Simulation summary

Formula & Symmetry & Case & Method & Result \\
\hline
Cr$_3$Ni & Pm-3n & -1% biaxial strain in the (001) plane & r2SCAN & ρ 8.214 g/cm³; mean nearest-neighbor separation 2.269 Å; minimum distance from Ni to its nearest neighbors 2.465 Å; d$_{max}$ from Ni to its first coordination shell 2.491 Å; relative change in the (001) interplanar spacing 0.671 % \\
Ti$_3$Nb$_2$VGeSi$_2$ & Amm2 & - & r2SCAN & ρ 6.002 g/cm³; mean nearest-neighbor separation 2.566 Å; lattice constant a 3.495 Å; cell parameter along the b axis 11.81 Å; length of lattice vector c 6.826 Å; average nearest-neighbor distance at the 11-coordinate V site 2.842 Å \\
Pb$_2$CuWO$_6$ & C2/m & - & r2SCAN & ρ 9.682 g/cm³; mean nearest-neighbor separation 2.038 Å; lattice constant a 10.31 Å; cell parameter along the b axis 5.438 Å; length of lattice vector c 5.456 Å; angle β between the conventional lattice vectors a and c 121.8 deg \\
LiNbFeSn & F-43m & +1% biaxial strain in the (001) plane & HSE06 & ρ 8.031 g/cm³; mean nearest-neighbor separation 2.641 Å; minimum distance from Nb to its nearest neighbors 2.641 Å; d$_{max}$ from Nb to its first coordination shell 2.641 Å; relative change in the (001) interplanar spacing -0.724 % \\
Hf$_3$S$_5$Te & P3m1 & - & r2SCAN+D3(BJ) & ρ 6.468 g/cm³; mean nearest-neighbor separation 2.572 Å; lattice constant a 3.668 Å; d$_{avg}$ (Hf site to first-shell neighbours) 2.538 Å \\
UAu$_4$Al & F-43m & - & PBEsol & ρ 15.11 g/cm³; mean nearest-neighbor separation 2.889 Å; lattice constant a 7.736 Å; average nearest-neighbor distance at the 6-coordinate Au site 2.735 Å \\
C$_{12}$H$_{16}$ZnN$_2$S$_8$ & C2/m & - & rVV10 & ρ 1.646 g/cm³; mean nearest-neighbor separation 1.317 Å; lattice constant a 15.97 Å; cell parameter along the b axis 7.675 Å; length of lattice vector c 9.665 Å; angle β between the conventional lattice vectors a and c 119.7 deg \\
ScB3N4 & Amm2 & Imm2 order & HSE06 & ρ 3.423 g/cm³; mean nearest-neighbor separation 1.582 Å; lattice constant a 2.640 Å; cell parameter along the b axis 7.069 Å; length of lattice vector c 6.936 Å \\
Sc$_4$H$_{11}$F & Cm & - & r2SCAN & ρ 2.821 g/cm³; mean nearest-neighbor separation 1.972 Å; lattice constant a 13.90 Å; cell parameter along the b axis 3.322 Å; length of lattice vector c 5.913 Å; angle β between the conventional lattice vectors a and c 115.1 deg \\
Mg$_2$Cd$_2$TeSe$_3$ & Fmm2 & - & HSE06 & ρ 4.529 g/cm³; mean nearest-neighbor separation 2.629 Å \\
Mg$_2$Hg$_2$Se$_3$Te & R3m & - & PBEsol & ρ 5.844 g/cm³; mean nearest-neighbor separation 2.626 Å; lattice constant a 4.357 Å; length of lattice vector c 42.22 Å; average nearest-neighbor distance at the 4-coordinate Mg site 2.607 Å \\
Ca$_2$MgSi$_2$Se$_7$ & P-42$_1$m & - & r2SCAN & ρ 3.606 g/cm³; mean nearest-neighbor separation 2.390 Å; lattice constant a 10.11 Å; length of lattice vector c 6.429 Å; d$_{avg}$ (Se site to first-shell neighbours) 2.274 Å \\